Ru3Sc2Sn (space group P-3m1, No. 164), ruthenium-site iridium (next to 6 Sc and 2 Sn), substitution level 1/18
functional: r²SCAN
substitutional energy: -0.97 eV

wolframite-type gallium tantalate, tantalum-site silver, substitution level 1/8
functional: SevenNet-l3i5 (machine-learned potential)
substitutional energy: 12.79 eV

OsCl4 (osmium tetrachloride) (space group Cmmm, No. 65), osmium-site antimony, substitution level 1/6
functional: LDA
remark: doubtful: it includes the strain energy of another functional's geometry
substitutional energy: -1.21 eV

Mo3NbSSe7 (space group P3m1, No. 156), sulfur-site chlorine, substitution level 1/4
functional: rVV10
substitutional energy: 0.65 eV

GaIn2N6Sc3 (space group P-3m1, No. 164), nitrogen-site oxygen (next to 3 Ga and 3 In), substitution level 1/18
functional: r²SCAN
substitutional energy: -2.67 eV

rocksalt titanium nitride (space group Fm-3m, No. 225), titanium-site lutetium, substitution level 1/16
functional: GGA-PBEsol
substitutional energy: 0.76 eV

Sc5Si3 (space group P6_3/mcm, No. 193), scandium-site yttrium (15-fold site), substitution level 1/30
functional: r²SCAN+SOC
remark: doubtful: it includes the strain energy of another functional's geometry
substitutional energy: 0.17 eV

Ir5SrZn7 (space group C2, No. 5), zinc-site gallium (next to 4 Ir and 6 Zn), substitution level 1/14
functional: rev-vdW-DF2
remark: doubtful: it includes the strain energy of another functional's geometry
substitutional energy: -0.28 eV

chalcopyrite zinc germanium phosphide, zinc-site iridium, substitution level 1/8
functional: TM
remark: doubtful: it includes the strain energy of another functional's geometry
substitutional energy: 1.08 eV

stannite-type CdCu2GeTe4, cadmium-site gallium, substitution level 1/5
functional: HSE
remark: doubtful: it includes the strain energy of another functional's geometry
substitutional energy: 0.70 eV

In5N2PAs2 (space group Cm), S substituting for As, 1 in 6
functional: PET-OMAD-S (machine-learned potential)
substitutional energy: -1.07 eV

Pd8Sc2Te (space group P4/mmm, No. 123), scandium-site tantalum, substitution level 1/6
functional: MS-B86bl
remark: doubtful: it includes the strain energy of another functional's geometry
substitutional energy: 1.46 eV